Simulation summary

According to DFT-PBEsol, triclinic Mg3CdHg2Se2Te4 (space group P1) (remark: doubtful: it relaxed to a cell whose proportions differ from the given one's by over 8%) has a mean electronic dielectric constant ε∞ of 7.993 and a static refractive index n(0) averaged over directions of 2.827.
At the r2SCAN+D3(BJ)-ATM level, trigonal ordered Al0.5Ga0.5SiO3 (space group P31m) shows a mean electronic dielectric constant ε∞ of 3.124, a static refractive index n(0) averaged over directions of 1.767 and a ne − no of 0.012.
According to DFT-PBEsol, monoclinic Cs4AuBr2Cl (space group P2/m) has a mean electronic dielectric constant ε∞ of 2.904 and a static refractive index n(0) averaged over directions of 1.704.
At the HLE16 level, monoclinic CsI2 (space group C2/m) shows a mean electronic dielectric constant ε∞ of 3.751 and a static refractive index n(0) averaged over directions of 1.937.
At the HLE16 level, Cs2Mg2CuAgSe4 (space group C2/m) shows a mean electronic dielectric constant ε∞ of 3.521 and a static refractive index n(0) averaged over directions of 1.877.
At the DFT-PBEsol level, rhombohedral NaAgPbSnCl6 (space group R3) shows a mean electronic dielectric constant ε∞ of 4.191 and a static refractive index n(0) averaged over directions of 2.047.
According to DFT-r2SCAN, K2RbIrH6 (space group Fm-3m) has a mean electronic dielectric constant ε∞ of 3.153, a static refractive index n(0) averaged over directions of 1.776 and a ne − no of 0.000.
At the DFT-r2SCAN level, trigonal RbGaGeBr6 (space group P312) (keeping the RbScGeBr6 lattice) shows a mean electronic dielectric constant ε∞ of 3.422 and a static refractive index n(0) averaged over directions of 1.850.
At the DFT-r2SCAN level, orthorhombic BaCa2S3 (space group Immm) shows a mean electronic dielectric constant ε∞ of 4.544 and a static refractive index n(0) averaged over directions of 2.132.
At the DFT-r2SCAN level, Sr4GeS5 (space group I4) (at 2 GPa) shows a mean electronic dielectric constant ε∞ of 5.263, a static refractive index n(0) averaged over directions of 2.294 and a ne − no of -0.081.
At the r2SCAN+D4 level, orthorhombic Cs2AgAs (space group Cmcm) ((001) plane strained biaxially by +4.5%, remaining dimensions unchanged) (remark: doubtful) shows a mean electronic dielectric constant ε∞ of 6.019 and a static refractive index n(0) averaged over directions of 2.453.
According to DFT-PBEsol, monoclinic Na2HOCl (space group P21/m) has a mean electronic dielectric constant ε∞ of 2.514 and a static refractive index n(0) averaged over directions of 1.586.
At the r2SCAN+D3(BJ) level, trigonal BaSr2CaTa2O9 (space group P-3m1) shows a mean electronic dielectric constant ε∞ of 4.085, a static refractive index n(0) averaged over directions of 2.021 and a ne − no of -0.034.
At the DFT-r2SCAN level, rhombohedral Cs2Sn2O3 (space group R-3m) (remark: doubtful) shows a mean electronic dielectric constant ε∞ of 4.388 and a static refractive index n(0) averaged over directions of 2.095.
At the DFT-r2SCAN level, Cs2Be2BrCl5 (space group Cm) shows a mean electronic dielectric constant ε∞ of 2.551 and a static refractive index n(0) averaged over directions of 1.597.
According to DFT-PBEsol, Mg2Al3InSe8 (space group R-3m) (remark: doubtful) has a mean electronic dielectric constant ε∞ of 7.342 and a static refractive index n(0) averaged over directions of 2.709.
According to DFT-PBEsol, orthorhombic Au2ZnSiS4 (space group Pmn21) has a mean electronic dielectric constant ε∞ of 8.507 and a static refractive index n(0) averaged over directions of 2.917.
According to HLE16, chalcopyrite AgAlSe2 (space group I-42d) (+2% uniaxial strain along [001]) has a mean electronic dielectric constant ε∞ of 4.890 and a static refractive index n(0) averaged over directions of 2.211. In experiments on unstrained AgAlSe2 (chalcopyrite, I-42d), the refractive index is 2.47.
At the PBEsol+D4 level, rock-salt ZnO (space group Fm-3m) shows a mean electronic dielectric constant ε∞ of 5.396, a static refractive index n(0) averaged over directions of 2.323 and a ne − no of 0.000. In the lab, ZnO (P63mc) shows an electronic permittivity of 3.72. In the lab, ZnO (zincite, P63mc) shows a refractive index of 2.013 (at 589 nm) and a size of the birefringence of 0.016 (at 589 nm, uniaxial positive).
According to r2SCAN+D3(BJ)-ATM, orthorhombic Li2AcBSe2S2 (space group Fmm2) has a mean electronic dielectric constant ε∞ of 5.697 and a static refractive index n(0) averaged over directions of 2.387.
At the DFT-r2SCAN level, trigonal CsKPbF6 (space group P3m1) (-2% equibiaxial strain in (0001)) shows a mean electronic dielectric constant ε∞ of 2.297, a static refractive index n(0) averaged over directions of 1.516 and a ne − no of -0.019.
According to DFT-r2SCAN, tetragonal Ti4Pt4In2BiSb (space group I-4) (remark: doubtful) has a mean electronic dielectric constant ε∞ of 20.13 and a static refractive index n(0) averaged over directions of 4.487.
At the DFT-PBEsol level, orthorhombic ordered Mg0.4Cd0.4Zn0.2Se (space group Imm2) (remark: doubtful) shows a mean electronic dielectric constant ε∞ of 6.270 and a static refractive index n(0) averaged over directions of 2.504.
At the DFT-PBEsol level, trigonal CaTlO6Cl (space group P312) (remark: doubtful) shows a mean electronic dielectric constant ε∞ of 4.483 and a static refractive index n(0) averaged over directions of 2.117.